Simulation summary

formula, space group, theory, result
La3IrAl3Sn2, P-62m, r²SCAN, mean Bader basin volume (La) 23.3 Å³; mean Bader basin volume (Ir) 36.1 Å³; mean Bader basin volume (Al) 15.7 Å³; mean Bader basin volume (Sn) 35.0 Å³
Tl2Nb3Cl9, C2/m, r2SCAN+rVV10, mean Bader basin volume (Tl) 30.9 Å³; mean Bader basin volume (Nb) 13.8 Å³; mean Bader basin volume (Cl) 27.1 Å³
Sc2RuCu2, I4/mmm, r²SCAN, mean Bader basin volume (Sc) 10.5 Å³; mean Bader basin volume (Ru) 23.8 Å³; mean Bader basin volume (Cu) 16.4 Å³
Sr4LaFe4CrO15, Cm, r2SCAN+U, mean Bader basin volume (Sr) 15.4 Å³; mean Bader basin volume (La) 17.2 Å³; mean Bader basin volume (Fe) 6.9 Å³; mean Bader basin volume (Cr) 6.4 Å³; mean Bader basin volume (O) 12.0 Å³